Calculated properties

compound  symmetry  case  method  remark  result
4H-carborundum  P6₃mc, hexagonal  complex formed by titanium at the silicon position and antisite carbon on the silicon sublattice, most favourable atomic arrangement for each defect charge  HSE06  not checked against measurements  minimum eigenvalue of the elastic dipole tensor P(q = -1), electron chemical potential at the VBM (positive for a defect that expands the host) -8.9 eV; intermediate principal value of the elastic dipole tensor (positive = expansive) for charge state -1, Fermi level at the VBM -5.3 eV; most positive principal value of the elastic dipole tensor for charge state -1, Fermi level pinned at the VBM (positive for an expansive defect) 0.5 eV
elemental silicon-I  -  complex formed by hydrogen at an interstitial site and a substitutional gold impurity, most favourable atomic arrangement for each defect charge  HSE06  -  minimum eigenvalue of the elastic dipole tensor P(q = +1), electron chemical potential at the VBM (positive for a defect that expands the host) -3.7 eV; intermediate principal value of the elastic dipole tensor (positive = expansive) for charge state +1, Fermi level at the VBM 4.1 eV; most positive principal value of the elastic dipole tensor for charge state +1, Fermi level pinned at the VBM (positive for an expansive defect) 11.9 eV
wurtzite AlN  P63mc  Li on Al's site next to Li on Al's site, in its lowest form at each charge  DD-r²SCAN  the spin is unsure; not checked against measurements  minimum eigenvalue of the elastic dipole tensor P(q = -1), electron chemical potential at the VBM (positive for a defect that expands the host) 5.4 eV; intermediate principal value of the elastic dipole tensor (positive = expansive) for charge state -1, Fermi level at the VBM 7.8 eV; most positive principal value of the elastic dipole tensor for charge state -1, Fermi level pinned at the VBM (positive for an expansive defect) 24.0 eV
monoclinic hafnium(IV) oxide  -  complex formed by fluorine at the oxygen position and calcium at the hafnium position, most favourable atomic arrangement for each defect charge  DD-r²SCAN  not checked against measurements  minimum eigenvalue of the elastic dipole tensor P(q = -1), electron chemical potential at the VBM (positive for a defect that expands the host) 7.1 eV; intermediate principal value of the elastic dipole tensor (positive = expansive) for charge state -1, Fermi level at the VBM 8.7 eV; most positive principal value of the elastic dipole tensor for charge state -1, Fermi level pinned at the VBM (positive for an expansive defect) 15.4 eV
wurtzite BeO  P63mc  B on Be's site next to B on Be's site, in its lowest form at each charge  r²SCAN  not checked against measurements  lowest principal elastic dipole moment at charge 0 (positive sign: defect expands the lattice) -10.6 eV; P_2 (q = 0), elastic dipole tensor eigenvalue with P_1 ≤ P_2 ≤ P_3 (positive for expansion) 0.0 eV; highest principal component of the elastic dipole tensor, P_max (charge state 0, positive for expansion of the host) 21.0 eV
theta-aluminum(III) oxide  -  complex formed by silicon at the aluminum position and magnesium at the aluminum position, most favourable atomic arrangement for each defect charge  HSE06  not checked against measurements  lowest principal elastic dipole moment at charge 0 (positive sign: defect expands the lattice) 0.5 eV; P_2 (q = 0), elastic dipole tensor eigenvalue with P_1 ≤ P_2 ≤ P_3 (positive for expansion) 4.8 eV; highest principal component of the elastic dipole tensor, P_max (charge state 0, positive for expansion of the host) 5.8 eV
magnesium monoxide (MgO)  Fm3̄m, cubic  complex formed by titanium at the magnesium position and nitrogen at the oxygen position, most favourable atomic arrangement for each defect charge  DD-r²SCAN  the supercell may bias an open shell's anisotropy; not checked against measurements  lowest principal elastic dipole moment at charge 0 (positive sign: defect expands the lattice) 3.6 eV; P_2 (q = 0), elastic dipole tensor eigenvalue with P_1 ≤ P_2 ≤ P_3 (positive for expansion) 5.6 eV; highest principal component of the elastic dipole tensor, P_max (charge state 0, positive for expansion of the host) 5.6 eV
cubic BAs  F-43m  interstitial Ge, in the lowest form on its migration path  HSE06  not checked against measurements  lowest principal elastic dipole moment at charge 0 (positive sign: defect expands the lattice) 19.0 eV; P_2 (q = 0), elastic dipole tensor eigenvalue with P_1 ≤ P_2 ≤ P_3 (positive for expansion) 23.4 eV; highest principal component of the elastic dipole tensor, P_max (charge state 0, positive for expansion of the host) 41.5 eV
monoclinic ZrO2  P21/c  La on Zr's site next to a vacancy of O, in its lowest form at each charge  r²SCAN  not checked against measurements  minimum eigenvalue of the elastic dipole tensor P(q = +1), electron chemical potential at the VBM (positive for a defect that expands the host) 4.6 eV; intermediate principal value of the elastic dipole tensor (positive = expansive) for charge state +1, Fermi level at the VBM 11.7 eV; most positive principal value of the elastic dipole tensor for charge state +1, Fermi level pinned at the VBM (positive for an expansive defect) 15.0 eV
zinc blende aluminium arsenide  -  complex formed by a vacant arsenic site and silicon at the aluminum position, most favourable atomic arrangement for each defect charge  DD-r²SCAN  the pair may not be bound; not checked against measurements  minimum eigenvalue of the elastic dipole tensor P(q = +2), electron chemical potential at the VBM (positive for a defect that expands the host) -0.4 eV; intermediate principal value of the elastic dipole tensor (positive = expansive) for charge state +2, Fermi level at the VBM -0.4 eV; most positive principal value of the elastic dipole tensor for charge state +2, Fermi level pinned at the VBM (positive for an expansive defect) -0.1 eV
beta-trisilicon tetranitride  -  complex formed by magnesium at the silicon position and aluminum at the silicon position, most favourable atomic arrangement for each defect charge  DD-r²SCAN  the supercell may bias an open shell's anisotropy; not checked against measurements  lowest principal elastic dipole moment at charge 0 (positive sign: defect expands the lattice) 9.1 eV; P_2 (q = 0), elastic dipole tensor eigenvalue with P_1 ≤ P_2 ≤ P_3 (positive for expansion) 14.0 eV; highest principal component of the elastic dipole tensor, P_max (charge state 0, positive for expansion of the host) 31.0 eV
rhombohedral perovskite lanthanum aluminium oxide  -  complex formed by hydrogen at an interstitial site and hafnium at the aluminum position, most favourable atomic arrangement for each defect charge  r²SCAN  rough, as the host's stress is far from linear; not checked against measurements  lowest principal elastic dipole moment at charge 0 (positive sign: defect expands the lattice) 14.6 eV; P_2 (q = 0), elastic dipole tensor eigenvalue with P_1 ≤ P_2 ≤ P_3 (positive for expansion) 23.8 eV; highest principal component of the elastic dipole tensor, P_max (charge state 0, positive for expansion of the host) 36.6 eV
wurtzite gallium mononitride  -  complex formed by phosphorus at the nitrogen position and iron at the gallium position, most favourable atomic arrangement for each defect charge  DD-r²SCAN  not checked against measurements  minimum eigenvalue of the elastic dipole tensor P(q = +1), electron chemical potential at the VBM (positive for a defect that expands the host) 8.5 eV; intermediate principal value of the elastic dipole tensor (positive = expansive) for charge state +1, Fermi level at the VBM 21.7 eV; most positive principal value of the elastic dipole tensor for charge state +1, Fermi level pinned at the VBM (positive for an expansive defect) 21.7 eV
beta-Ga2O3  C2/m  Hf on Ga's site next to Mg on Ga's site, in its lowest form at each charge  DD-r²SCAN  not checked against measurements  lowest principal elastic dipole moment at charge 0 (positive sign: defect expands the lattice) 12.1 eV; P_2 (q = 0), elastic dipole tensor eigenvalue with P_1 ≤ P_2 ≤ P_3 (positive for expansion) 13.6 eV; highest principal component of the elastic dipole tensor, P_max (charge state 0, positive for expansion of the host) 14.0 eV
hafnon (hafnium(IV) silicate)  -  complex formed by hydrogen at an interstitial site and lanthanum at the hafnium position, most favourable atomic arrangement for each defect charge  HSE06  the supercell may bias an open shell's anisotropy; not checked against measurements  minimum eigenvalue of the elastic dipole tensor P(q = +2), electron chemical potential at the VBM (positive for a defect that expands the host) 24.2 eV; intermediate principal value of the elastic dipole tensor (positive = expansive) for charge state +2, Fermi level at the VBM 28.5 eV; most positive principal value of the elastic dipole tensor for charge state +2, Fermi level pinned at the VBM (positive for an expansive defect) 39.2 eV
diamond-cubic Ge  Fd-3m  As on Ge's site next to a vacancy of Ge, in its lowest form at each charge  DD-r²SCAN  the spin is unsure  minimum eigenvalue of the elastic dipole tensor P(q = -1), electron chemical potential at the VBM (positive for a defect that expands the host) -10.5 eV; intermediate principal value of the elastic dipole tensor (positive = expansive) for charge state -1, Fermi level at the VBM -10.5 eV; most positive principal value of the elastic dipole tensor for charge state -1, Fermi level pinned at the VBM (positive for an expansive defect) -0.9 eV
zinc blende gallium monoarsenide  F4̄3m, cubic  complex formed by a vacant gallium site and sulfur at the arsenic position, most favourable atomic arrangement for each defect charge  DD-r²SCAN  -  minimum eigenvalue of the elastic dipole tensor P(q = -1), electron chemical potential at the VBM (positive for a defect that expands the host) -11.8 eV; intermediate principal value of the elastic dipole tensor (positive = expansive) for charge state -1, Fermi level at the VBM -6.2 eV; most positive principal value of the elastic dipole tensor for charge state -1, Fermi level pinned at the VBM (positive for an expansive defect) -3.4 eV
HfZrO4  Pc  Al on Hf's site next to W on Hf's site, an ordered alloy, in its lowest form at each charge  HSE06  the supercell may bias an open shell's anisotropy; not checked against measurements  lowest principal elastic dipole moment at charge 0 (positive sign: defect expands the lattice) -15.3 eV; P_2 (q = 0), elastic dipole tensor eigenvalue with P_1 ≤ P_2 ≤ P_3 (positive for expansion) -12.2 eV; highest principal component of the elastic dipole tensor, P_max (charge state 0, positive for expansion of the host) -1.7 eV
CaF2  Fm-3m  Na on Ca's site next to Y on Ca's site, in its lowest form at each charge  DD-r²SCAN  the supercell may bias an open shell's anisotropy; not checked against measurements  minimum eigenvalue of the elastic dipole tensor P(q = +1), electron chemical potential at the VBM (positive for a defect that expands the host) -2.3 eV; intermediate principal value of the elastic dipole tensor (positive = expansive) for charge state +1, Fermi level at the VBM 1.9 eV; most positive principal value of the elastic dipole tensor for charge state +1, Fermi level pinned at the VBM (positive for an expansive defect) 2.9 eV
CuAu-I ordered InGaAs2  P-4m2  Pd on Ga's site, an ordered alloy, in its lowest form at each charge  DD-r²SCAN  the spin is unsure; not checked against measurements  lowest principal elastic dipole moment at charge 0 (positive sign: defect expands the lattice) -5.9 eV; P_2 (q = 0), elastic dipole tensor eigenvalue with P_1 ≤ P_2 ≤ P_3 (positive for expansion) -2.2 eV; highest principal component of the elastic dipole tensor, P_max (charge state 0, positive for expansion of the host) 4.8 eV
zircon-type ZrSiO₄  -  boron at an interstitial site, most stable configuration on the diffusion path  HSE06  a rival form or path lies close; not checked against measurements  minimum eigenvalue of the elastic dipole tensor P(q = -1), electron chemical potential at the VBM (positive for a defect that expands the host) 8.6 eV; intermediate principal value of the elastic dipole tensor (positive = expansive) for charge state -1, Fermi level at the VBM 25.6 eV; most positive principal value of the elastic dipole tensor for charge state -1, Fermi level pinned at the VBM (positive for an expansive defect) 30.8 eV
bixbyite diindium trioxide  -  complex formed by tungsten at the indium position and carbon at the oxygen position, most favourable atomic arrangement for each defect charge  HSE06  not checked against measurements  minimum eigenvalue of the elastic dipole tensor P(q = +3), electron chemical potential at the VBM (positive for a defect that expands the host) 0.3 eV; intermediate principal value of the elastic dipole tensor (positive = expansive) for charge state +3, Fermi level at the VBM 5.5 eV; most positive principal value of the elastic dipole tensor for charge state +3, Fermi level pinned at the VBM (positive for an expansive defect) 7.9 eV
rock salt zirconium(III) nitride  Fm3̄m, cubic  complex formed by a vacant zirconium site and platinum at the zirconium position, most stable configuration on the diffusion path  r²SCAN  not checked against measurements  lowest principal value of the force dipole tensor (positive when it dilates the crystal) 4.8 eV; intermediate eigenvalue of the elastic dipole tensor (positive for lattice expansion) 4.8 eV; largest eigenvalue of the defect force-dipole tensor (positive when the defect expands the lattice) 5.2 eV
rutile tin(IV) oxide  -  platinum at the tin position, most favourable atomic arrangement for each defect charge  r²SCAN  the supercell may bias an open shell's anisotropy; not checked against measurements  minimum eigenvalue of the elastic dipole tensor P(q = +1), electron chemical potential at the VBM (positive for a defect that expands the host) -7.8 eV; intermediate principal value of the elastic dipole tensor (positive = expansive) for charge state +1, Fermi level at the VBM -4.4 eV; most positive principal value of the elastic dipole tensor for charge state +1, Fermi level pinned at the VBM (positive for an expansive defect) -3.1 eV